{"compound": "C10H15ClN4OSZn", "space_group": "P-1", "method": "r2SCAN meta-GGA", "r2SCAN gap without the coupling [eV]": 2.08}